Computed values

a-InGaZnO4 (cooling rate 270 K/ps), O atom (bonded to 3 In and 1 Zn; 2.76 Å from the defect) at interstitial H (charge -1; as H on metal; nearest metals Zn at 1.6 Å, In at 1.9 Å, Zn at 2.9 Å, In at 3.1 Å and Ga at 3.2 Å) by LAK on r2SCAN geometries (remark: such values missed their lab check; a learned potential made the glass; usually not the lowest form at this charge) → electric quadrupole coupling constant C_Q of the O-17 nucleus 1.06 MHz